DFT results

Co23B6 in Fm-3m, neutral C interstitial, 29-atom cell | DFT (PBE) | displacement d_max of the most displaced host atom: 0.433 Å
Ru₃RhAl₄ in Im3̄m, neutral Al on the Rh site, 32 atoms per supercell, pure elements as reference | DFT (PBEsol) (remark: doubtful) | formation energy E_f: 1.1 eV
Sr2TiTaO6 in P4/mmm, Bi substituting for Sr, 25% Bi | rVV10 | density of states within about 0.4 eV of the Fermi energy: 0.358 states/eV per atom
elemental iron in I4/mmm, substitutional Ru impurity, 1 out of 32 | DFT (PBE) | energy of substitution: 0.3 eV
CdH₂ in Fm3̄m | DFT (PBEsol) (remark: doubtful: it includes the strain energy of another functional's geometry) | formation energy from the elements: 0.5 eV per atom
Na₂LaLuS₄ in C2/m, (010)-oriented surface, 10.1 Å thin film | hybrid DFT (HSE06) | E_vac − E_CBM: 2.3 eV
Te₅Se in P2, (100)-oriented surface, 11.6 Å thin film | PBE+D3 | ionization energy: 5.0 eV
SiO2 in I-4 | HSE06@PBE | calculated largest gap near E_F: 7.447 eV | calculated gap between the highest occupied and lowest unoccupied levels: 7.447 eV; vs expt.: SiO2 (phase not stated): band gap = 9.0 eV (300 K)